Simulation summary

In0.75Al0.25As0.5P0.5/InAs0.25P0.75 on InP(110) by HSE06 + SOC -> electron barrier from the first layer into the second -0.189 eV, hole barrier from the first layer into the second -0.068 eV, theoretical first layer's gap 1.370 eV, theoretical second layer's gap 1.114 eV